Fe-Co compound FeCo₃ in P4/mmm by r2SCAN → ρλ product along the least favorable axis 9.92 ×10⁻¹⁶ Ω m², current spin polarization 54 %